{"formula": "m-zirconium dioxide", "case": "complex of Ti incorporated on the Zr sublattice and Mg incorporated on the Zr sublattice, charge -1, spin 1/2, about C1 symmetry, nucleus: Zr with 7 O at 2.03 to 2.26 Å, 2.21 Å from the atom with the most spin", "xc": "DFT-HSE06", "remark": "this charge is never the stable one; the isotropic part is numerically unsure by about 3 MHz; the isotropic part lacks core polarization", "⁹¹Zr principal hyperfine coupling constant of smallest magnitude [MHz]": 10.7, "⁹¹Zr hyperfine interaction tensor eigenvalue of second-largest magnitude [MHz]": 11.1, "⁹¹Zr principal hyperfine coupling constant of largest magnitude [MHz]": 12.8}
{"formula": "HfZrO4", "sg": "Pc", "case": "La on Zr's site next to W on Hf's site, polar orthorhombic phase, Hf and Zr in alternate (001) planes, charge -2, spin 3/2, about C1 symmetry, nucleus: Zr with 7 O at 2.05 to 2.22 Å, 3.48 Å from the atom with the most spin", "xc": "DFT-HSE06", "remark": "hardly checked against measurements for such a metal; the isotropic part is numerically unsure by about 3 MHz; the isotropic part lacks core polarization", "⁹¹Zr principal hyperfine coupling constant of smallest magnitude [MHz]": -4.31, "⁹¹Zr hyperfine interaction tensor eigenvalue of second-largest magnitude [MHz]": -4.72, "⁹¹Zr principal hyperfine coupling constant of largest magnitude [MHz]": -5.49}